PBEsol predicts that W$_3$Ta (space group No. 223) has an E$_{form}$ of 0.12 eV atom⁻¹.
r2SCAN gives Pt4SnSi3S4 (space group P1) an E$_{form}$ of -0.76 eV atom⁻¹.
r2SCAN predicts that HfV2WN4 (space group Pmm2) has an E$_{form}$ of -1.12 eV atom⁻¹.
r2SCAN predicts that AuAl4Si (space group P4/mmm) has an E$_{form}$ of -0.18 eV atom⁻¹.
r2SCAN+rVV10 predicts that WMn$_2$Si (space group No. 225) (remark: doubtful: it includes the strain energy of another functional's geometry) has an E$_{form}$ of -0.18 eV atom⁻¹.
r2SCAN+rVV10 predicts that NiAuCu$_2$Sn$_8$ (space group No. 139) has an E$_{form}$ of -0.01 eV atom⁻¹.
r2SCAN gives Pb2Zn3S3Se2 (space group R3m) an E$_{form}$ of -0.68 eV atom⁻¹.
rSCAN gives WP (space group No. 109) (remark: doubtful: it includes the strain energy of another functional's geometry) an E$_{form}$ of -0.41 eV atom⁻¹.
HSE06 predicts that Ba2NbSnO6 (space group P4/mmm) has an E$_{form}$ of -2.55 eV atom⁻¹.
rVV10 predicts that WSnMo$_2$S$_8$ (space group No. 187) has an E$_{form}$ of -0.68 eV atom⁻¹.
PBEsol predicts that AcInTe$_2$ (space group No. 11) has an E$_{form}$ of -1.10 eV atom⁻¹.
PET-OMat-S (machine-learned potential) predicts that MoZr$_2$C$_3$ (space group No. 156) has an E$_{form}$ of -0.04 eV atom⁻¹.
PBEsol gives YPt2B2C (space group I4/mmm) an E$_{form}$ of -0.65 eV atom⁻¹.
PBEsol gives MoAlGe (space group No. 153) an E$_{form}$ of -0.32 eV atom⁻¹.
SevenNet-l3i5 (machine-learned potential) predicts that ordered In$_{0.6}$Al$_{0.4}$P$_{0.4}$As$_{0.6}$ (space group No. 160) has an E$_{form}$ of -0.34 eV atom⁻¹.
HSE06 predicts that YScAg$_2$Ge$_2$ (space group No. 156) has an E$_{form}$ of -0.63 eV atom⁻¹.